hybrid DFT (HSE06) predicts that interstitial H in the near-interface region of the Al₂O₃/Al₀.₂₅Ga₀.₇₅N(0001) system (depth 5.1 Å in amorphous Al₂O₃ from interface 1 (Ga-polar (0001) Al₀.₂₅Ga₀.₇₅N/a-Al₂O₃), q = +1: bonded to 1 O, q = -1: bonded to 2 Al) (remark: one site in one model) has a net spin moment (charge state +1) of 0.00 μB, a length of the H atom's shortest bond, to O (charge state +1) of 0.985 Å and an intrinsic atomic orbital (IAO) charge of the H atom (charge state +1) of 0.37 e.